DFT results

monoclinic HfO2 (P21/c), La on Hf's site next to interstitial Cu, net spin 1 μB at charge +1 and 0 μB at charge 0; HSE06 + one-dimensional multiphonon theory (remark: one vibration describes it poorly; the host also self-traps holes; depends on where the coupling is taken; such values missed their lab check badly, and real capture can be far faster); direct multiphonon capture cross-section at 300 K (hole capture at charge 0): 5.2e-18 cm²; direct multiphonon capture cross-section at 150 K (hole capture at charge 0): 2.4e-18 cm²; direct multiphonon capture cross-section at 450 K (hole capture at charge 0): 1e-17 cm²; direct multiphonon capture coefficient at 300 K (hole capture at charge 0): 3.4e-11 cm³/s; activation energy of the capture cross-section near 300 K (hole capture at charge 0): 0.04 eV
α-cristobalite SiO2(101) with 4.9 single silanols per nm², surface O atom (bonded to Si, and to V of the adsorbate; 0.3 Å below the adsorbate-free surface's top heavy atom) beside the adsorbed product of the step O-H* + VO(OiPr)3 → O-V(OH)(OiPr)3*, coverage 0.61 per nm²; r2SCAN ΔSCF on r2SCAN+rVV10 geometries (remark: its lab check passed, but had no case like this; the product may have lower forms); core-level O 1s binding energy (from the vacuum level of the adsorbate-free surface, calibrated to one measured line): 536.63 eV; core-level O 1s binding-energy shift (relative to the substrate's own line): -1.35 eV; initial-state part of the O 1s shift (relative to the substrate's own line): -0.19 eV; final-state (screening) part of the O 1s shift (relative to the substrate's own line): -1.16 eV